Simulation summary

Compound & Space group & Theory & Density of states N(E) averaged over approximately E$_{F}$ ± 0.2 eV [states/eV per atom] & Degree of spin polarisation around E$_{F}$ [%] & Voigt–Reuss–Hill shear modulus [GPa] & Aggregate Young's modulus Y (VRH) [GPa] & Elastic modulus C$_{11}$ [GPa] & Elastic modulus C$_{12}$ [GPa] \\
\hline
tetragonal Fe$_{5}$Co$_{3}$Pt$_{2}$ & P4/mmm & r²SCAN & 0.462 & -47.68 & 100.5 & 259.6 & 331.0 & 114.7 \\